{"compound": "CHCCCH(a) → CHCCC(a) + H(a) on the Ru(10-15) facet", "method": "rev-vdW-DF2", "remark": "this method missed its lab check", "Ea from the adsorbed reactant [eV]": 0.77, "transition-state level on the energy profile, with the gas-phase reactant as zero [eV]": -4.19}
{"compound": "reaction MoCpN(CO)* → MoN(CO)* + (Cp)* on Mo(110)", "method": "rev-vdW-DF2", "remark": "this method missed its lab check; only an estimate, as no saddle converged", "Ea from the adsorbed reactant [eV]": 1.45}